DFT results

Q: What does GGA-PBEsol give for a neutral Ga-on-Au antisite in TiAu2Ga (space group P4/mmm) (32-atom cell)?
A: The density of states within about 0.4 eV of the Fermi level is 0.691 states/eV per atom, the spin polarisation near the Fermi level is -0.77 %, the net spin moment of the cell is 5.242 μB and the largest spin moment on one atom is 0.588 μB.

Task: estimate the r²SCAN result for Si_Ga (10-fold site) in ScFeGa3 (space group Pm-3m) (1 in 18).
Answer: density of states within about 0.4 eV of the Fermi level 0.456 states/eV per atom, spin polarisation near the Fermi level -19.98 %, net spin moment of the cell 6.258 μB and largest spin moment on one atom 1.391 μB